Calculated properties

TiMoPd4 [C2/m] was studied in AM05 (remark: doubtful: it includes the strain energy of another functional's geometry), where its formation energy from the elements equals -0.39 eV atom⁻¹.
Within LAK, In<sub>4</sub>GeP<sub>2</sub>Te [I-42m] (remark: doubtful: it includes the strain energy of another functional's geometry) is found to have a formation energy from the elements of -0.34 eV atom⁻¹.
LaAgSb [P63/mmc] was studied in GGA-PBEsol, where its formation energy from the elements equals -0.82 eV atom⁻¹.
Cd<sub>2</sub>Pb<sub>3</sub>SnS<sub>6</sub> [P3m1] was studied in TM (remark: doubtful: it includes the strain energy of another functional's geometry), where its formation energy from the elements equals -0.57 eV atom⁻¹.
Within PET-OMAD-S (machine-learned potential), zirconium diselenide [R-3m] (remark: doubtful: it includes the strain energy of another functional's geometry) is found to have a formation energy from the elements of -1.33 eV atom⁻¹.
K2IrCl2Br4 [I4/mmm] was studied in BLYP (remark: doubtful: it includes the strain energy of another functional's geometry), where its formation energy from the elements equals -1.19 eV atom⁻¹.
Nb<sub>4</sub>Mn<sub>4</sub>Ni<sub>4</sub>Al<sub>3</sub>Ga [P-43m] was studied in TM (remark: doubtful: the cell isn't fully relaxed), where its formation energy from the elements equals -0.27 eV atom⁻¹.
Within OFR2, Ta<sub>2</sub>Co<sub>5</sub>NiAl<sub>4</sub> [I4/mmm] is found to have a formation energy from the elements of -0.47 eV atom⁻¹.
Within PET-MAD-S 1.6 (machine-learned potential), ZnAl<sub>2</sub>HfN<sub>4</sub> [I-42m] is found to have a formation energy from the elements of -1.34 eV atom⁻¹.
Within GGA-PBEsol, Mg<sub>6</sub>Pt<sub>2</sub>Ag [P-3m1] is found to have a formation energy from the elements of -0.46 eV atom⁻¹.
Pb<sub>2</sub>SnZnS<sub>4</sub> [Pm] was studied in HSE, where its formation energy from the elements equals -0.51 eV atom⁻¹.
Ti4N3 [Cmmm] was studied in GGA-PBEsol, where its formation energy from the elements equals -1.79 eV atom⁻¹.
Within SevenNet-l3i5 (machine-learned potential), Ir<sub>3</sub>Pt<sub>5</sub> [P4/mmm] is found to have a formation energy from the elements of 0.03 eV atom⁻¹.
Within HSE, Ni3Sn [I4/mmm] is found to have a formation energy from the elements of -0.16 eV atom⁻¹. Measurements on Ni3Sn (MgCd3 type, P63/mmc) find a formation enthalpy of -24.6 kcal/mol (298 K).
AgSbS [Pnma] was studied in SevenNet-l3i5 (machine-learned potential), where its formation energy from the elements equals -0.13 eV atom⁻¹.
Within r²SCAN, Ti3VO8 [Pm] (remark: doubtful: it includes the strain energy of another functional's geometry) is found to have a formation energy from the elements of -3.11 eV atom⁻¹.
HfRhIn<sub>5</sub> [P4/mmm] was studied in PET-OMat-S (machine-learned potential), where its formation energy from the elements equals -0.20 eV atom⁻¹.
Ti<sub>2</sub>Br<sub>5</sub>F [Amm2] was studied in LDA, where its formation energy from the elements equals -1.91 eV atom⁻¹.
Within r²SCAN, CoAu3C6N6 [P-31m] (remark: doubtful: two programs disagree under PBEsol) is found to have a formation energy from the elements of 0.34 eV atom⁻¹.
LaZnSi<sub>2</sub> [P2<sub>1</sub>/m] was studied in optB88-vdW (remark: doubtful: it includes the strain energy of another functional's geometry), where its formation energy from the elements equals -0.44 eV atom⁻¹.
Fe2Ni5Zn [I4/mmm] was studied in r²SCAN, where its formation energy from the elements equals -0.10 eV atom⁻¹.
MgHf<sub>5</sub> [P-62m] was studied in MACE-MPA-0 (machine-learned potential), where its formation energy from the elements equals 0.05 eV atom⁻¹.
Within SevenNet-l3i5 (machine-learned potential), Fe<sub>2</sub>Ag<sub>3</sub>Ge [P6<sub>3</sub>/mmc] is found to have a formation energy from the elements of 0.53 eV atom⁻¹.
PdNiSi [P4/nmm] was studied in optB88-vdW (remark: doubtful: it includes the strain energy of another functional's geometry), where its formation energy from the elements equals -0.58 eV atom⁻¹.